First-principles data

N_O with added H near the a-HfO₂/a-InGaZn₄O₇ interface, d_int = 2.7 Å (in a-InGaZn₄O₇, from interface #1) | TASK (remark: one site in one model; the passivant doesn't stay bonded at the defect; includes a wider rearrangement of the stack; an unsure charge correction; its depth differs with its charge; the same calculation in HSE06 missed its lab check) | (+5/0) charge transition level above the a-InGaZn₄O₇ VBM 1.09 eV
N_O near the a-Al₂O₃/a-InGaZn₄O₇ interface, at a depth of 1.0 Å in amorphous InGaZn₄O₇ from interface 1, with 1 Al, 2 Ga and 1 Zn nearest neighbors | r2SCAN meta-GGA (remark: one site in one model; the glass itself may hold the carrier; a nearby site is lower; a lower state of another sort isn't counted; includes a wider rearrangement of the stack; not converged with the cell's size; an unsure charge correction; the same calculation in HSE06 missed its lab check) | (+5/+2) charge transition level above the a-InGaZn₄O₇ VBM 0.05 eV